Calculated properties

Mg-Nb co-doped h-BN-like GaN (16.7% Mg, 8.33% Nb of cation sites), constrained to be planar, σ = 0, single SQS configuration, Ga36Mg8Nb4N48 by r²SCAN+rVV10 → effective coordination number of N 4.0, mean bond length of N 1.993 Å
perovskite SrTiO3 with 1 Sc for Ti and 1 Nb for Ti in 8 formula units, lowest arrangement found, stress-free, space group P1 by DFT-PBEsol (remark: not checked against measurements; functionals give different space groups) → lowest zone-center optical phonon (40-atom cell, no LO-TO splitting) 40 cm-1, highest zone-center optical phonon (40-atom cell, no LO-TO splitting) 830 cm-1
CH3CH(CH3)O-covered Si/Ti-terminated Ti5Si3(0001), cell cross-section 1.44 nm^2 by rev-vdW-DF2 (remark: the program warned about an electronic state) → mean Bader charge per adsorbate (4.2 per nm²) -0.65 e, work function (4.9 per nm²) 3.02 eV, mean Bader charge per adsorbate (4.9 per nm²) -0.63 e, work function (5.6 per nm²) 3.11 eV, mean Bader charge per adsorbate (5.6 per nm²) -0.62 e
beta-Si3N4 (P63/m), interstitial Ti, charge +2, spin 1, about S6 symmetry, nucleus: Ti with 6 N at 2.39 Å, part of the defect and with the most spin by DFT-HSE06 (remark: not checked against measurements) → quadrupole coupling eQVzz/h of ⁴⁷Ti 49.1 MHz, field-gradient asymmetry η 0.00
isolated neutral Cd–Lu atom pair, lowest state found, classical two-body scattering using the repulsive portion of V(R), COM collision energy by scalar-relativistic CCSD(T) (remark: not checked against measurements) → momentum-transfer cross section (at 100 eV) 5.26 Å²
the gas-phase dissociation Hf(EtCp)(NMe2)2⁻ → Hf(EtCp)(NMe2) + NMe2⁻ by ωB97M-V//ωB97X-D3(BJ) (remark: not checked against measurements; spin-contaminated; more diffuse functions might bind the anion more) → dissociation energy at 0 K 3.47 eV
rutile TiO2 with 2 Ti replaced by Ce in a supercell of 8 formula units, single SQS, zero stress, space group P1 by r²SCAN+rVV10 (remark: not checked against measurements; the rutile cell is partly reconstructed) → effective coordination number of Ce 5.6, largest displacement of Ce from its ideal site 0.53 Å, largest displacement of O from its ideal site 0.46 Å
amorphous In-Zn oxide (In:Zn = 1:5), O atom (bonded to 2 In and 2 Zn at 1.92 to 2.20 Å), defect-free, quenched sample 1 by LAK on r²SCAN geometries (remark: such values missed their lab check; a learned potential made the glass) → quadrupole coupling C_Q of ¹⁷O -2.73 MHz
CH3C(CH3)N adsorbed on Si-terminated hexagonal MoSi2(10-11) by rev-vdW-DF2 (remark: this method missed its lab check) → formation energy (against CH4(g), NH3(g) and H2(g)) 1.49 eV
gas-phase reaction Rh(iPr-amd)(chd) + H2 → RhH(chd) + HiPr-amd, chd: 1,3-cyclohexadiene, iPr-amd: N,N'-diisopropylacetamidinato by r²SCAN-D4//PBE0-D3(BJ) (remark: not checked against measurements) → reaction enthalpy at 298 K 153.1 kJ/mol
Ti(CH2) adsorbed on Al-terminated γ-TiAl(110) by rev-vdW-DF2 (remark: this method missed its lab check) → formation energy (against Ti(s), CH4(g) and H2(g)) 0.75 eV
tetragonal (P42/nmc) Hf0.5Zr0.5O2:Yb with Yb at a cation-site fraction of 12.5% and compensating V_O at an O-site fraction of 3.12%, σ = 0, single SQS configuration, Hf14Zr14Yb4O62 by r²SCAN+rVV10 (remark: this method missed its lab check; the tetragonal cell is distorted, and is tetragonal only on average) → mean static permittivity (at fixed strain) 31.8, lowest principal static permittivity (at fixed strain) 22.7, middle principal static permittivity (at fixed strain) 35.2, highest principal static permittivity (at fixed strain) 37.6